Calculated properties

| formula | symmetry | functional | result |
|---|---|---|---|
| Ga4Ag8Sr | I4/mmm | the RPA on the volume (on r²SCAN's orbitals) | volume in the random-phase approximation 18.98 A^3/atom |
| Ni6Sc2B (111) | Fm-3m | r²SCAN | surface energy per unit area 1.75 J/m² |
| RhZrSb | F-43m | the RPA on a second structure type (on r²SCAN's orbitals) | random phase approximation (RPA) energy difference, ZrBeSi prototype minus this structure 294 meV/atom; unsigned energy difference vs. the ZrBeSi-type structure (RPA) 294 meV/atom |
| beryllium telluride | F-43m | the RPA on the volume (on r²SCAN's orbitals) | volume in the random-phase approximation 22.29 A^3/atom |
| Cs2PdH6 | Fm-3m | r²SCANh | theoretical band gap Eg 4.35 eV |
| GdCsS4 | P4/nbm | HSE06 | maximum local magnetic moment 7.01 Bohr magnetons; Js 0.00 T; lowest energy among non-FM spin configurations, referenced to FM -2 meV per magnetic atom |
| In3Nd10Te3 (10-10) | P-62m | r²SCAN | vacuum work function 3.64 eV |
| beta-CoCsO2 | - | r²SCAN | density 4.90 g cm⁻³; formation energy with respect to competing phases 5 meV/atom; E_coh per atom 4.20 eV/atom |
| stannite SnBeCu2Se4 (110) | I-42m | r²SCAN | surface energy per unit area 0.44 J/m² |
| Cs2Mn3S4 | Ibam | r²SCAN+DMFT at 600 K | magnetic-ion character at the poorer band edge in DMFT, set to 0 if gapless or if a wide band determines the gap 42 % |
| Ag2Nb (11-20) | P6/mmm | r²SCAN | surface energy per unit area 1.72 J/m² |
| Ga4V2Dy | I4/mmm | r²SCAN | cell volume per atom 16.5 A^3/atom |